B1 magnesium monoxide, gallium-hydrogen pair (Ga_Mg–H_i), charge -2, C3v symmetry by r2SCAN meta-GGA -> d(H–Ga) at the defect (78-atom host supercell, 1 k-point) 1.693 Å, total spin magnetic moment 0 Bohr magnetons